DFT results

* Sr₇Os₄O₁₉(100) slab in C2/m, terminated by 2 O, with Sr beneath: DFT-r2SCAN perpendicular relaxation of the outermost oxygen atoms away from the slab's central plane -0.01 Å
* Cr2SnTeO8 in Cmmm, (112) surface, ending in 4 O over Cr2SnTe: r2SCAN+U perpendicular relaxation of the outermost oxygen atoms away from the slab's central plane -0.01 Å
* FeV₂S₄(100) slab in C2/m, terminated by half a plane of Fe, with S beneath: DFT-r2SCAN perpendicular relaxation of the outermost iron atoms away from the slab's central plane -0.69 Å
* YMoC₂(100) slab in Pnma, C-terminated, with C and YMo beneath: DFT-r2SCAN perpendicular relaxation of the outermost carbon atoms away from the slab's central plane -1.73 Å
* Sr₃Ti₂VO₉(100) slab in C2/m, terminated by half a plane of O, with SrTi beneath: r2SCAN+U perpendicular relaxation of the outermost oxygen atoms away from the slab's central plane 0.34 Å
* K₄Na₂Si₆O₁₅(100) slab in C2/c, terminated by half a plane of K, with O beneath: DFT-r2SCAN perpendicular relaxation of the outermost potassium atoms away from the slab's central plane -0.48 Å
* V₅Ga₂C₃(01-12) slab in R-3m, Ga-terminated, with V, V, C and VC beneath: DFT-r2SCAN perpendicular relaxation of the outermost gallium atoms away from the slab's central plane -0.12 Å
* Ba₂RuF₈(20-1) slab in C2/m, F-terminated, with F and Ba beneath: DFT-r2SCAN perpendicular relaxation of the outermost fluorine atoms away from the slab's central plane 0.07 Å